Simulation summary

According to one-shot HSE06 on r2SCAN+rVV10 orbitals and geometries, a free-standing (111) slab of cubic (Fm-3m) HfO2 with 5 cation layers (in-plane lattice relaxed, with areas as cut, bare, held to its symmetry) (remark: not checked against measurements; keeps its phase only while its symmetry is held; the k-mesh can miss a band edge) has an electron affinity from the bulk CBM, averaged over both surfaces of 2.52 eV.